We ran PBEsol on the (110) surface of Sr2Zr3O8 (C2/m) (16.9 Å film) and found that its ionization potential is 5.6 eV.
When Pt substituting for Au in SrAu2Ga (P63/mmc) (1 in 16) is calculated with HSE06, the density of states within about 0.4 eV of the Fermi level is 0.373 states/eV per atom.
When the (010) surface of MnFe2Ga (Immm) (4.0 Å film) is calculated with PBEsol, the surface energy is 2.3 J/m².
When the Ti(Pd) defect in pyrite-type PdSe2 (on 1 of 8 sublattice sites) is calculated with r2SCAN, the substitution energy is -1.8 eV.